Simulation summary

With HSE06, we obtain for C incorporated on the O sublattice paired with Nb incorporated on the Hf sublattice (C_O–Nb_Hf) in baddeleyite-type HfO2 (most stable geometry for each charge state) (remark: not checked against measurements) a lowest principal elastic dipole moment at charge -1 and EF = Ev (positive sign: defect expands the lattice) of -0.7 eV, a middle of the three eigenvalues of the elastic dipole P, charge state q = -1, Fermi level pinned at the VBM, P > 0 for expansion of 0.8 eV and a highest elastic dipole principal value for the defect with charge -1, Fermi level at the top of the valence band (expansion positive) of 4.9 eV. Calculations on As incorporated on the Si sublattice paired with a native C interstitial (As_Si–C_i) in 4H-SiC (most stable geometry for each charge state) with HSE06 (remark: the spin is unsure; the pair may not be bound; not checked against measurements) yield a lowest principal elastic dipole moment at charge +1 and EF = Ev (positive sign: defect expands the lattice) of 13.8 eV, a middle of the three eigenvalues of the elastic dipole P, charge state q = +1, Fermi level pinned at the VBM, P > 0 for expansion of 15.7 eV and a highest elastic dipole principal value for the defect with charge +1, Fermi level at the top of the valence band (expansion positive) of 35.9 eV. Calculations on N incorporated on the O sublattice paired with Nb incorporated on the Zr sublattice (N_O–Nb_Zr) in m-ZrO2 (most stable geometry for each charge state) with DD-r2SCAN (remark: the pair may not be bound; the supercell may bias an open shell's anisotropy; not checked against measurements) yield a lowest principal elastic dipole moment at charge -2 and EF = Ev (positive sign: defect expands the lattice) of 2.4 eV, a middle of the three eigenvalues of the elastic dipole P, charge state q = -2, Fermi level pinned at the VBM, P > 0 for expansion of 2.8 eV and a highest elastic dipole principal value for the defect with charge -2, Fermi level at the top of the valence band (expansion positive) of 12.7 eV. Calculations on Ni incorporated on the Ga sublattice (Ni_Ga) in zinc-blende GaP (F-43m) (most stable geometry for each charge state) with r²SCAN (remark: not checked against measurements) yield a lowest principal elastic dipole moment at charge -1 and EF = Ev (positive sign: defect expands the lattice) of -5.4 eV, a middle of the three eigenvalues of the elastic dipole P, charge state q = -1, Fermi level pinned at the VBM, P > 0 for expansion of -5.4 eV and a highest elastic dipole principal value for the defect with charge -1, Fermi level at the top of the valence band (expansion positive) of -0.3 eV. Calculations on C incorporated on the Al sublattice paired with Si incorporated on the Al sublattice (C_Al–Si_Al) in alpha-Al2O3 (most stable geometry for each charge state) with HSE06 (remark: the supercell may bias an open shell's anisotropy; not checked against measurements) yield a lowest principal elastic dipole moment at charge +1 and EF = Ev (positive sign: defect expands the lattice) of -15.3 eV, a middle of the three eigenvalues of the elastic dipole P, charge state q = +1, Fermi level pinned at the VBM, P > 0 for expansion of -15.3 eV and a highest elastic dipole principal value for the defect with charge +1, Fermi level at the top of the valence band (expansion positive) of 9.0 eV. Calculations on Ca on Al's site next to Ge on Al's site in wurtzite AlN (P63mc) (in its lowest form at each charge) with DD-r2SCAN (remark: not checked against measurements) yield an algebraically smallest eigenvalue of Pij, the elastic dipole tensor, in the 0 charge state (positive if the crystal expands) of 14.4 eV, an intermediate principal elastic dipole component, charge 0 (sign convention: positive = expansive) of 18.2 eV and a P1 in the 0 charge state (elastic dipole principal values ordered P1 ≥ P2 ≥ P3, positive for dilatation of the crystal) of 19.9 eV.